| crystal | space group | case | functional | surface energy [J/m²] |
|---|---|---|---|---|
| half-Heusler ScPdBi | F-43m | (110) surface | DFT-r2SCAN | 1.13 |
| PaB12 | P63/mmc | (11-23) surface | DFT-r2SCAN | 2.52 |